{"formula": "SnTiNb2S8", "sg": "P3m1", "xc": "PBE+D3(BJ)", "density of states N(E) averaged over approximately EF ± 0.4 eV [states/eV per atom]": 0.355}
{"formula": "monoclinic TaBiBa2O6", "xc": "PBEsol", "formation enthalpy [eV atom⁻¹]": -2.63}
{"formula": "monoclinic Cu5Ni2", "sg": "C2/m, monoclinic", "xc": "PBE", "cell parameter a [angstrom]": 8.008, "b-axis length [angstrom]": 3.609, "c-axis lattice parameter [angstrom]": 5.704, "ρ_calc [g/cm3]": 8.859, "mean NN distance [angstrom]": 2.519, "cell angle beta (conventional cell) [deg]": 98.33}
{"formula": "rhombohedral AlInPAs", "sg": "R3m, rhombohedral", "case": "(10-10) biaxial strain, ε = +1%", "xc": "PBEsol", "calculated Eg [eV]": 0.58}
{"formula": "rhombohedral Hg2AsI", "sg": "R3m, rhombohedral", "xc": "PBE", "average volume per atom [Å³ per atom]": 36.7}
{"formula": "rhombohedral Ga5N2P2As", "sg": "R3m, rhombohedral", "xc": "PBE", "density of states N(E) averaged over approximately EF ± 0.2 eV [states/eV per atom]": 0.064}
{"formula": "Mg2HgZnO4", "sg": "P4/mmm", "xc": "LDA", "average volume per atom [Å³ per atom]": 11.0}
{"formula": "tetragonal Al2AgCuSe4", "sg": "I-4, tetragonal", "case": "(001) biaxial strain, ε = -2%", "xc": "PBEsol", "cell parameter a [angstrom]": 5.607, "c-axis lattice parameter [angstrom]": 11.40, "ρ_calc [g/cm3]": 5.014, "mean NN distance [angstrom]": 2.420, "minimum first-shell distance around Cu [angstrom]": 2.397, "largest Cu–ligand distance in the first coordination shell [angstrom]": 2.397}
{"formula": "Ge3Si", "sg": "P3m1", "case": "+1.5% biaxial strain in the (0001) plane", "xc": "PBEsol", "average volume per atom [Å³ per atom]": 22.7}
{"formula": "Hf2Zr2S3Se5", "sg": "P3m1", "xc": "HSE06@PBE", "calculated Eg [eV]": 0.94}
{"formula": "tetragonal VHfN2", "sg": "P4/mmm, tetragonal", "case": "AFM, alternating (110) planes", "xc": "PBEsol", "average volume per atom [Å³ per atom]": 10.2}
{"formula": "rhombohedral ordered Si0.5Ge0.25Sn0.25", "sg": "R3m, rhombohedral", "xc": "PBE", "formation enthalpy [eV atom⁻¹]": 0.13}